r2SCAN gives InGa3As2Sb2 (space group Pm) a mean Ga–neighbor distance (4 nearest neighbors) of 2.571 angstrom. HSE06 gives InGa6P4Sb3 (space group Cm) a mean Ga–neighbor distance (4 nearest neighbors) of 2.501 angstrom. HSE06 gives Al3GaGeAs2Se (space group Cm) a mean Ga–neighbor distance (4 nearest neighbors) of 2.496 angstrom and a mean Al–neighbor distance (4 nearest neighbors) of 2.473 angstrom. r2SCAN predicts that In2AlGaSe4 (space group P1) has a mean Ga–neighbor distance (4 nearest neighbors) of 2.417 angstrom. r2SCAN gives Al2Ga2SnSb2Te (space group C2) a mean Ga–neighbor distance (4 nearest neighbors) of 2.683 angstrom and a mean Al–neighbor distance (4 nearest neighbors) of 2.683 angstrom. HSE06 gives Ag2Ga2SSe3 (space group C2) a mean Ga–neighbor distance (4 nearest neighbors) of 2.392 angstrom. r2SCAN+D3(BJ) predicts that InGa3TeSeS2 (space group Cm) has a mean Ga–neighbor distance (4 nearest neighbors) of 2.475 angstrom and a mean In–neighbor distance (4 nearest neighbors) of 2.588 angstrom. r2SCAN gives Ga4SiO8 (space group C2/m) a mean Ga–neighbor distance (4 nearest neighbors) of 1.889 angstrom. HSE06 predicts that In4AlGaN6 (space group Pm) has a mean Ga–neighbor distance (4 nearest neighbors) of 1.985 angstrom and a mean Al–neighbor distance (4 nearest neighbors) of 1.943 angstrom. HSE06 predicts that InGaSSe2 (space group Cc) has a mean Ga–neighbor distance (4 nearest neighbors) of 2.395 angstrom and a mean In–neighbor distance (4 nearest neighbors) of 2.576 angstrom. HSE06 predicts that Ga8P3As4Sb (space group Pm) has a mean Ga–neighbor distance (4 nearest neighbors) of 2.452 angstrom. PBEsol predicts that In2AlGaS2Te2 (space group Pm) has a mean Ga–neighbor distance (4 nearest neighbors) of 2.450 angstrom and a mean Al–neighbor distance (4 nearest neighbors) of 2.671 angstrom. r2SCAN predicts that beta-Ga2O3 (space group C2/m) has a mean Ga–neighbor distance (4 nearest neighbors) of 1.908 angstrom. r2SCAN gives GeAlGaO4 (space group Cc) a mean Ga–neighbor distance (4 nearest neighbors) of 1.844 angstrom and a mean Al–neighbor distance (4 nearest neighbors) of 1.764 angstrom. HSE06 gives Al3GaC2O2 (space group Fmm2) a mean Ga–neighbor distance (4 nearest neighbors) of 2.040 angstrom. HSE06 gives In2AlGaP2Sb2 (space group Pm) a mean Ga–neighbor distance (4 nearest neighbors) of 2.526 angstrom and a mean Al–neighbor distance (4 nearest neighbors) of 2.544 angstrom. r2SCAN predicts that AlGaSe3 (space group Cc) has a mean Ga–neighbor distance (4 nearest neighbors) of 2.431 angstrom and a mean Al–neighbor distance (4 nearest neighbors) of 2.412 angstrom. r2SCAN gives CsGaSe2 (space group C2/c) a mean Ga–neighbor distance (4 nearest neighbors) of 2.420 angstrom. r2SCAN predicts that InGaPSb (space group Cm) has a mean Ga–neighbor distance (4 nearest neighbors) of 2.559 angstrom. r2SCAN gives CuAlGaS3Br (space group Cm) a mean Ga–neighbor distance (4 nearest neighbors) of 2.299 angstrom and a mean Al–neighbor distance (4 nearest neighbors) of 2.284 angstrom. HSE06 gives Al3GaGeSb2Te (space group Cm) a mean Ga–neighbor distance (4 nearest neighbors) of 2.644 angstrom and a mean Al–neighbor distance (4 nearest neighbors) of 2.634 angstrom. PBEsol gives Ba2Al3GaO8 (space group P1) a mean Ga–neighbor distance (4 nearest neighbors) of 1.839 angstrom. r2SCAN predicts that In2AlGa3As4Sb2 (space group Cm) has a mean Ga–neighbor distance (4 nearest neighbors) of 2.561 angstrom and a mean Al–neighbor distance (4 nearest neighbors) of 2.540 angstrom. HSE06 predicts that ordered In0.5Ga1.5O3 (space group Cm) has a mean Ga–neighbor distance (4 nearest neighbors) of 1.897 angstrom. HSE06 predicts that YInGaAlN4 (space group Pm) has a mean Ga–neighbor distance (4 nearest neighbors) of 1.986 angstrom and a mean In–neighbor distance (4 nearest neighbors) of 2.162 angstrom. HSE06 predicts that Al3GaSnAs2Se (space group Cm) has a mean Ga–neighbor distance (4 nearest neighbors) of 2.550 angstrom and a mean Al–neighbor distance (4 nearest neighbors) of 2.525 angstrom. r2SCAN gives In2Ga2AlAs2Sb3 (space group Cm) a mean Ga–neighbor distance (4 nearest neighbors) of 2.593 angstrom and a mean In–neighbor distance (4 nearest neighbors) of 2.745 angstrom. r2SCAN gives AlGaSSe2 (space group Cc) a mean Ga–neighbor distance (4 nearest neighbors) of 2.398 angstrom and a mean Al–neighbor distance (4 nearest neighbors) of 2.379 angstrom. r2SCAN gives In2GaAlSbP3 (space group Pm) a mean Ga–neighbor distance (4 nearest neighbors) of 2.471 angstrom and a mean In–neighbor distance (4 nearest neighbors) of 2.623 angstrom. r2SCAN predicts that Ga3BAsBi3 (space group Cm) has a mean Ga–neighbor distance (4 nearest neighbors) of 2.675 angstrom and a mean B–neighbor distance (4 nearest neighbors) of 2.343 angstrom. r2SCAN predicts that AlGa3S4Te2 (space group Cm) has a mean Ga–neighbor distance (4 nearest neighbors) of 2.390 angstrom and a mean Al–neighbor distance (4 nearest neighbors) of 2.366 angstrom. r2SCAN gives Li2Ga2S3Se (space group C2) a mean Ga–neighbor distance (4 nearest neighbors) of 2.316 angstrom.